First-principles data

Calculations on a Ga_Al-N_i pair in AlN (charge +1, spin 1, about Cs symmetry, nucleus: Al with 4 N at 1.85 to 1.90 Å, 1.9 Å from the atom with the most spin) with DFT-HSE06 (remark: the isotropic part lacks core polarization) yield an a_iso(²⁷Al) of 21.3 MHz and an axial part b of the aluminum-27 hyperfine interaction (A∥ = A_iso + 2b) of 4.29 MHz.
With PBEsol on HSE06 geometries, we obtain for a F_O-N_O pair in θ-Al2O3 (space group C2/m, #12) (charge -1, spin 1/2, on the O site with 3 Al at a mean 1.83 Å and the O site with 4 Al at a mean 1.93 Å, about C1 symmetry, nucleus: Al with 6 O at 1.78 to 2.04 Å, 3.23 Å from the atom with the most spin) (remark: this charge is never the stable one; the isotropic part lacks core polarization) an a_iso(²⁷Al) of 87.5 MHz and an axial part b of the aluminum-27 hyperfine interaction (A∥ = A_iso + 2b) of 2.12 MHz.